## monoclinic MnCrSbF6 in C2/c, #15, 121Sb Mössbauer effect
r²SCAN results
quadrupole coupling (Sb): 35.98 mm/s
field gradient Vzz (Sb): -82.1 ×10²¹ V/m²
field gradient's asymmetry (Sb): 0.16